tetragonal BeZnSe2 (P-4m2, tetragonal), neutral Be_i, 32-atom cell, from the pure elements | DFT-r2SCAN | defect formation enthalpy ΔH_f 3.71 eV
Y6AsSe5 (C2/m), neutral O interstitial, 36-atom cell, from the pure elements | DFT-r2SCAN | defect formation enthalpy ΔH_f -4.43 eV
orthorhombic Pt5AgZn6 (Cmmm, orthorhombic), neutral Va_Pt (site 3 of 3), 36-atom cell, from the pure elements | BEEF-vdW (remark: doubtful: it includes the strain energy of another functional's geometry) | defect formation enthalpy ΔH_f 1.10 eV
rhombohedral BaMgAuZn (R3m, rhombohedral), neutral Va_Mg, 32-atom cell, from the pure elements | DFT-HSE06 (remark: doubtful: it includes the strain energy of another functional's geometry) | defect formation enthalpy ΔH_f 0.94 eV
triclinic In2PSb (P-1, triclinic), neutral P_In (next to 1 P and 4 Sb), 36-atom cell, from the pure elements | DFT-HSE06 (remark: doubtful: it includes the strain energy of another functional's geometry) | defect formation enthalpy ΔH_f 0.47 eV
Ga3BNP3 (Amm2), neutral P vacancy (next to 2 B), 32-atom cell, from the pure elements | r2SCAN+rVV10+SOC (remark: doubtful: it includes the strain energy of another functional's geometry) | defect formation enthalpy ΔH_f 3.98 eV
orthorhombic Ca2MgPt4Ge3 (C222, orthorhombic), neutral Va_Pt (site 2 of 3), 30-atom cell, from the pure elements | vdW-DF2 (remark: doubtful: it includes the strain energy of another functional's geometry) | defect formation enthalpy ΔH_f 0.08 eV
monoclinic YSc4InN6 (Pm, monoclinic), neutral Va_N (next to 1 In and 5 Sc), 24-atom cell, from the pure elements | DFT-PBEsol | defect formation enthalpy ΔH_f 2.83 eV
cubic Ir2ZnGa (Fm-3m, cubic), neutral Va_Ir, 32-atom cell, from the pure elements | DFT-PBEsol (remark: doubtful) | defect formation enthalpy ΔH_f 0.92 eV
orthorhombic CdHgZn2Te4 (Amm2, orthorhombic), neutral Cu_i, 32-atom cell, from the pure elements | PET-MAD-S 1.6 (machine-learned potential) | defect formation enthalpy ΔH_f 1.17 eV
monoclinic Y3Pt4Ge4 (C2/m, monoclinic), neutral Y_i, 33-atom cell, from the pure elements | vdW-DF2 (remark: doubtful: it includes the strain energy of another functional's geometry) | defect formation enthalpy ΔH_f 3.94 eV
Mg4Cu5Zn (P4/mmm), neutral Mg-on-Zn antisite, 40-atom cell, from the pure elements | DFT-r2SCAN | defect formation enthalpy ΔH_f 0.10 eV
W2MoVSe8 (Pmm2), neutral W vacancy (site 2 of 2), 24-atom cell, from the pure elements | r2SCAN+rVV10 | defect formation enthalpy ΔH_f 5.00 eV
monoclinic LaY2ScP4 (P2/m, monoclinic), neutral Sc_i, 32-atom cell, from the pure elements | DFT-HSE06 (remark: doubtful: it includes the strain energy of another functional's geometry) | defect formation enthalpy ΔH_f 1.79 eV
trigonal Mo2CuAl9 (P312, trigonal), neutral Va_Mo (next to 12 Al), 36-atom cell, from the pure elements | DFT-HSE06 (remark: doubtful: it includes the strain energy of another functional's geometry) | defect formation enthalpy ΔH_f 3.17 eV
triclinic Pb5Sn2Se7 (P-1, triclinic), neutral Va_Se (next to 5 Pb and 1 Sn), 28-atom cell, from the pure elements | DFT-PBEsol | defect formation enthalpy ΔH_f 2.18 eV
trigonal AlBN2 (P3m1, trigonal), neutral N_Al, 36-atom cell, from the pure elements | LAK (remark: doubtful: it includes the strain energy of another functional's geometry) | defect formation enthalpy ΔH_f 7.19 eV
rhombohedral Cd5Zn3Se6Te2 (R3m, rhombohedral), neutral Cd_Te (next to 4 Cd), 48-atom cell, from the pure elements | r2SCAN+SOC (remark: doubtful: it includes the strain energy of another functional's geometry) | defect formation enthalpy ΔH_f 2.42 eV
InAlP2 (Pmm2), neutral Al vacancy (site 3 of 3), 24-atom cell, from the pure elements | DFT-r2SCAN (remark: doubtful: it includes the strain energy of another functional's geometry) | defect formation enthalpy ΔH_f 5.41 eV
hexagonal FeCo5Ge3 (P63/mcm, hexagonal), neutral Ge_Fe, 36-atom cell, from the pure elements | DFT-PBEsol (remark: doubtful: the cells may differ in a second way, such as a distortion that only some of them made, so their differences needn't come from the stated change) | defect formation enthalpy ΔH_f 0.39 eV
rhombohedral Ca4Sn3GeN8 (R-3m, rhombohedral), neutral Va_N (next to 3 Ca, 1 Ge and 2 Sn), 32-atom cell, from the pure elements | SevenNet-l3i5 (machine-learned potential) | defect formation enthalpy ΔH_f 1.93 eV
MgZn4S3Te2 (Cm), neutral Te vacancy (next to 3 Mg and 1 Zn), 30-atom cell, from the pure elements | DFT (LDA) (remark: doubtful: it includes the strain energy of another functional's geometry) | defect formation enthalpy ΔH_f 1.87 eV
orthorhombic In2Al2P3As (Fmm2, orthorhombic), neutral Al_In, 32-atom cell, from the pure elements | DFT-PBEsol | defect formation enthalpy ΔH_f -0.65 eV
monoclinic Rb2Te5 (C2/m, monoclinic), neutral Va_Rb, 28-atom cell, Rb-rich | r2SCAN+D3(BJ)+SOC (remark: doubtful: it includes the strain energy of another functional's geometry) | defect formation enthalpy ΔH_f 3.03 eV
monoclinic InAl7N8 (Cm, monoclinic), neutral Va_Al (site 3 of 5), 32-atom cell, from the pure elements | DFT-HSE06 | defect formation enthalpy ΔH_f 9.27 eV
trigonal Y3Zr2N4 (P-3m1, trigonal), neutral Va_Y (6-fold site), 36-atom cell, from the pure elements | r2SCAN+D3(BJ)-ATM | defect formation enthalpy ΔH_f 4.44 eV
orthorhombic RuIr5 (Cmmm, orthorhombic), neutral Va_Ru, 36-atom cell, Ru-rich | DFT-HSE06 (remark: doubtful: it includes the strain energy of another functional's geometry) | defect formation enthalpy ΔH_f 2.74 eV
La2GeS5 (Pbam), neutral Li interstitial, 32-atom cell, from the pure elements | MACE-MPA-0 (machine-learned potential) | defect formation enthalpy ΔH_f -1.96 eV
tetragonal CaNi4AsP2 (P4/mmm, tetragonal), neutral As_P, 32-atom cell, from the pure elements | DFT-PBEsol | defect formation enthalpy ΔH_f 0.68 eV
cubic Ti4Ir7Ge6 (Im-3m, cubic), neutral Ge_Ir (6-fold site), 34-atom cell, from the pure elements | DFT-r2SCAN | defect formation enthalpy ΔH_f 5.08 eV
orthorhombic In3Ga3P4As2 (Pmm2, orthorhombic), neutral P_As (next to 4 In), 24-atom cell, from the pure elements | DFT-PBEsol | defect formation enthalpy ΔH_f -0.12 eV
hexagonal HfIr6Si4 (P-6m2, hexagonal), neutral Hf_Ir (11-fold site), 33-atom cell, from the pure elements | vdW-DF-cx (remark: doubtful: it includes the strain energy of another functional's geometry) | defect formation enthalpy ΔH_f 0.14 eV